HSE06@PBE run on Al6AsP5 [Cm], uniaxial strain ∥ [001]: +2%, transverse dimensions constant finished: calculated band gap = 2.2 eV
PBE0 run on YLuO3 [Pnma], +1.5% (100) biaxial strain finished: calculated band gap = 6.6 eV
PET-MAD-S 1.6 (machine-learned potential) run on LaAg2AlPb [I41/amd] finished: bulk elastic modulus = 74 GPa
DFT-PBEsol run on BaCaRuInO6 [F-43m] (remark: not the ground state; without LO-TO splitting) finished: highest-frequency Γ mode without LO–TO splitting = 804 cm⁻¹
rev-vdW-DF2 run on xenon [P63/mmc], external pressure of 2 GPa finished: directionally averaged hole effective mass (harmonic mean) = 1.022 mₑ
DFT (r2SCAN) run on La3In2Ge4 [C2/m] finished: electronic DOS in a window of about ±0.2 eV centered on the Fermi energy = 0.431 states/eV per atom
DFT-PBEsol run on CdHg3Mg4S2Se6 [Cm], uniaxial strain ε = +2% along [010] finished: atomic volume = 27 Å³/atom
DFT-PBEsol run on MnB4 [Pnnm], +1.5% uniaxial strain along [001] finished: lattice parameter along the a axis = 4.551 Å, unit-cell parameter b = 5.328 Å, c-axis lattice parameter = 2.963 Å, density ρ = 4.539 g/cm3, average nearest-neighbour interatomic distance = 1.769 Å, shortest bond length from Mn to its first coordination sphere = 2.001 Å [observed: unstrained MnB4 (C2/m): density 4.45 g/cm³ (X-ray density)]
WC run on Cs4Li2PBi [Amm2] finished: calculated minimum direct band gap = 0.685 eV
DFT-PBEsol run on antifluorite potassium chlorostannate, uniaxial strain ε = -0.75% along [110] finished: ΔE vs. the undeformed cell = 0.199 meV atom⁻¹, uniaxial stress σ (positive in tension) = -0.167 GPa
MACE-MPA-0+D3(BJ) (machine-learned potential) run on Li9NS3 [Pm-3m] finished: ΔEf = -1.2 eV atom⁻¹
MS1 run on In6MoO12 [R-3] finished: atomic volume = 13 Å³/atom
PET-OMat-S (machine-learned potential) run on Co6PtNi [C2/m], +2.4% uniaxial strain along [100] finished: atomic volume = 12 Å³/atom
DFT (LDA) run on Ca8Mg5Zn [Cmmm], external pressure of 1 GPa finished: electronic DOS in a window of about ±0.4 eV centered on the Fermi energy = 0.792 states/eV per atom
DFT (r2SCAN) run on FeCo3Pd [P1], P1 order finished: electronic DOS in a window of about ±0.4 eV centered on the Fermi energy = 0.823 states/eV per atom, DOS spin polarization near EF = -69.56 %, highest spin moment of any atom = 2.939 μ_B
hybrid DFT (HSE06) run on Ba2SBr2 [R-3m] finished: calculated band gap = 4.3 eV
DFT-PBEsol run on Ti6Cd2P [P-62m], keeping the Ti6Ga2P lattice finished: electronic DOS in a window of about ±0.2 eV centered on the Fermi energy = 1.492 states/eV per atom
mBEEF run on Fe3CoNi8 [Cmmm] (remark: doubtful: it includes the strain energy of another functional's geometry) finished: ΔEf = -0.2 eV atom⁻¹
vdW-DF-cx run on Co3CuInBi [P3m1] finished: electronic DOS in a window of about ±0.2 eV centered on the Fermi energy = 0.952 states/eV per atom, DOS spin polarization near EF = -0.90 %, highest spin moment of any atom = 0.613 μ_B
DFT (r2SCAN) run on Ca2Ni2Cu [Immm] finished: atomic volume = 18 Å³/atom
DFT-PBEsol run on LiAuH2S2 [Pm], external pressure of 12 GPa finished: calculated band gap = 0.7 eV
DFT (r2SCAN) run on YbMn2Ge2 [I4/mmm], -0.8% (001) biaxial strain (remark: not the ground state) finished: lattice parameter along the a axis = 4.118 Å, c-axis lattice parameter = 10.92 Å, density ρ = 7.680 g/cm3, average nearest-neighbour interatomic distance = 2.654 Å, shortest bond length from Yb to its first coordination sphere = 3.173 Å, maximum first-shell Yb–neighbour separation r_max = 3.419 Å [observed: unstrained YbMn2Ge2 (CeAl2Ga2 type, I4/mmm): a = 4.067, c = 10.871 Å]
r²SCAN+rVV10 run on FeS6F2 [P-1], alternating spin-up and spin-down (001) planes finished: atomic volume = 18 Å³/atom
SOGGA11 run on MnRu2Zn [R-3m] finished: net magnetization = 0.0 μB per atom